triclinic C₁₄H₁₄N₁₂O₆Zn in No. 2 was studied in HSE06, where its theoretical band gap equals 4.14 eV. trigonal Ba₂(OH)₂BrCl in No. 156 was studied in r2SCAN, where its theoretical band gap equals 5.12 eV. Within HSE06, triclinic C₁₀H₁₀Cl₂N₂ in No. 2 is found to have a theoretical band gap of 4.53 eV. FeCo3 in Pm-3m was studied in r2SCAN, where its theoretical band gap equals 0.00 eV.